Simulation summary

Within optB88-vdW//r²SCAN+rVV10, the reaction [C4H9S]* + RuCpEt(CO)2 → Et* + [C4H9S]Ru(C5H5)(CO)2 (RuCpEt(CO)2 = dicarbonyl(cyclopentadienyl)(ethyl)ruthenium) at a full inhibitor layer of butanethiol (bound by BuSH → C4H9S* + ½ H2; 6.1 per nm²) on bare Cu(111) (1.48 nm² cell) (remark: not checked against measurements; a surface atom is drawn up, over an unknown barrier; an inhibitor lifts off the surface, over an unknown barrier; from a constrained structure, not a true saddle) is found to have a TS energy relative to separated reactants of 4.04 eV and an activation barrier from the adsorbed state of 4.58 eV.